Calculated properties

r²SCAN gives a nanosheet of ordered AlTe$_{0.5}$Se$_{0.25}$S$_{0.25}$ (remark: doubtful) an ionization potential of 5.4 eV.
GGA-PBEsol gives N substituting for O (next to 4 Zn) in CdZn2O3 (P3m1) (16.7% N) (remark: doubtful) a total magnetization of the cell of 0.237 Bohr magnetons and a largest atomic spin magnetic moment of 0.101 Bohr magnetons.
PW91 predicts that HgMg$_{3}$Zn$_{2}$S$_{4}$Se$_{2}$ (No. 8) has an orientationally averaged effective hole mass (harmonic average) of 0.507 m₀.
GGA-PBE gives the (110) facet of ZrTaSi$_{4}$ (No. 22) (film 8.5 angstroms in thickness) a WF of 4.2 eV.